Calculated properties

## reaction cyclo[CH(SiI2)CHCHCHCH]* → (Cp)* + SiI2* on Si/Ti-terminated Ti5Si3(0001)
harmonic transition-state theory on RPBE//rev-vdW-DF2 results
remark: the program warned about an electronic state
log10 of the backward rate constant in s⁻¹ (300 °C, per site at unit coverages): -8.4

## H loss from SiH4* to give SiH3* and H* on the Si-terminated (112) facet of tetragonal-phase MoSi2 already carrying 6.5 Br adatoms per nm², surface cell area 1.24 nm²
harmonic transition-state theory on RPBE//rev-vdW-DF2 results
remark: the surface itself rearranges; the layer rearranges into a higher form than its reference, and a lower one may exist; the layer has a lower arrangement that the search missed
log10 of the backward rate constant in s⁻¹ (300 °C, per site at unit coverages): 6.8

## SiH3CH3* → SiH2CH3* + H* step on Ni/Si-terminated NiSi(111) carrying 1.3 preadsorbed N,N'-diisopropylacetamidinate (iPr-amd) ligands per nm², 1.54 nm² cell, iPr-amd: N,N'-diisopropylacetamidinate
harmonic transition-state theory on r2SCAN+rVV10//rev-vdW-DF2 results
remark: the same calculation in rev-vdW-DF2 missed its lab check on clean surfaces' barriers; only an estimate, as no saddle converged
log10 of the backward rate constant in s⁻¹ (300 °C, per site at unit coverages): 2.1
log10 of the reaction probability per collision from the gas (300 °C, if the layer doesn't block it): -0.4

## elementary step SiH4(ads) + F(ads) → SiH3(ads) + HF(ads) on Si-terminated Mo3Si(110) at a precoverage of 17.7 F nm⁻², surface cell area 1.35 nm²
harmonic transition-state theory on RPBE//rev-vdW-DF2 results
remark: the surface itself rearranges; the layer rearranges into a higher form than its reference, and a lower one may exist; only an estimate, as no saddle converged
log10 of the backward rate constant in s⁻¹ (300 °C, per site at unit coverages): 2.4

## dissociation Si2H6* → SiH3SiH2* + H* on the mixed Ru/Si-terminated RuSi(110) surface (CsCl structure) precovered with 6.2 CO per nm², surface cell area 0.97 nm²
harmonic transition-state theory on rev-vdW-DF2 results
remark: this method missed its lab check on clean surfaces' barriers; the saddle has no imaginary mode on a rigid slab
log10 of the backward rate constant in s⁻¹ (300 °C, per site at unit coverages): 3.9

## the reaction SiH3CH3* → SiH2CH3* + H* on Co/Si-terminated CoSi(100) precovered with 20.5 Co per nm², 1.17 nm² cell
harmonic transition-state theory on optB88-vdW//rev-vdW-DF2 results
remark: the same calculation in rev-vdW-DF2 missed its lab check on clean surfaces' barriers; an adsorbed state may be short-lived; only an estimate, as no saddle converged; may be too fast, as any rise to the separated fragments isn't counted
log10 of the backward rate constant in s⁻¹ (300 °C, per site at unit coverages): 7.1

## elementary step RuCl(CO)2* + * → Ru(CO)2* + Cl* on Ru(0001)
harmonic transition-state theory on RPBE//rev-vdW-DF2 results
remark: a ligand is bound by another atom than usual
log10 of the backward rate constant in s⁻¹ (300 °C, per site at unit coverages): 11.4

## CH3OH* → CH3O* + H* on Mo(110) precovered with 8.9 Cl/nm², surface cell area 1.12 nm²
harmonic transition-state theory on r2SCAN+rVV10//rev-vdW-DF2 results
remark: the same calculation in rev-vdW-DF2 missed its lab check on clean surfaces' barriers; the layer rearranges into a higher form than its reference, and a lower one may exist
log10 of the backward rate constant in s⁻¹ (300 °C, per site at unit coverages): -0.9

## the reaction H2* → 2 H* on Ir(211) precovered with 2.2 hfac per nm², 1.82 nm² cell, hfac: hexafluoroacetylacetonate
harmonic transition-state theory on RPBE//rev-vdW-DF2 results
remark: the saddle is mainly another motion than the bond's breaking
log10 of the backward rate constant in s⁻¹ (300 °C, per site at unit coverages): 5.2

## reaction NO* → N* + O* on Al/Cu-terminated θ-CuAl2(101)
harmonic transition-state theory on RPBE//rev-vdW-DF2 results
remark: the surface itself rearranges
log10 of the backward rate constant in s⁻¹ (300 °C, per site at unit coverages): -12.2

## SiH3CH3* → CH3* + SiH3* on Si-terminated NbSi2(10-12) with 13.7 preadsorbed Si atoms/nm², surface cell area 1.53 nm²
harmonic transition-state theory on r2SCAN+rVV10//rev-vdW-DF2 results
remark: the same calculation in rev-vdW-DF2 missed its lab check on clean surfaces' barriers; the surface itself rearranges; the layer rearranges into a higher form than its reference, and a lower one may exist; the layer has a lower arrangement that the search missed
log10 of the backward rate constant in s⁻¹ (300 °C, per site at unit coverages): -11.7

## reaction H2* → 2 H* on Si-terminated tetragonal WSi2(112) precovered with 8.0 Cl per nm², surface cell area 1.24 nm²
harmonic transition-state theory on RPBE//rev-vdW-DF2 results
remark: the surface itself rearranges; the layer rearranges into a lower form than its reference; the layer has a lower arrangement that the search missed; may include a further rebuilding of the surface; the products may have a lower form, or attract; the saddle is mainly another motion than the bond's breaking
log10 of the backward rate constant in s⁻¹ (300 °C, per site at unit coverages): 10.1